Computed values

isolated Cr atom on free-standing monolayer 1H-MoS₂ with one Re-for-Mo substitution, at the transition state for passing through / r²SCAN+rVV10 (remark: the top is a crossing of two electronic states) / minimum Cr–S separation: 2.30 angstrom / distortion energy of the sheet: 3.92 eV